Simulation summary

- BeZn2Se3 (P3m1, no. 156): PET-OMAD-S+D3(BJ) (machine-learned potential) polycrystalline shear modulus in the Voigt-Reuss-Hill approximation 32.40 GPa, Hill-averaged Young's modulus 84.44 GPa, Poisson's ratio from the Hill-averaged bulk and shear moduli 0.303, polycrystalline longitudinal sound velocity 4.678 km s⁻¹, isotropic aggregate VS 2.486 km s⁻¹, Debye temperature from elastic constants 305.3 K
- La3CSb (P63/mmc), Bi substituting for Sb, 1 in 6: HSE06 ΔE_sub 0.33 eV